When Na2Cu2SnTe4 (space group C2/m) is calculated with MACE-MPA-0 (machine-learned potential) (remark: without LO-TO splitting), the highest Γ-point phonon frequency is 155 1/cm. We ran PBEsol on Ni5Ge (space group Cmmm) (remark: without LO-TO splitting) and found that its highest Γ-point phonon frequency is 296 1/cm. We ran WC on Mo3Ag (space group Pm-3n) (remark: without LO-TO splitting) and found that its highest Γ-point phonon frequency is 236 1/cm. We ran HSE06 on Cs3RbAs4H4 (space group P1) (remark: without LO-TO splitting) and found that its highest Γ-point phonon frequency is 2047 1/cm.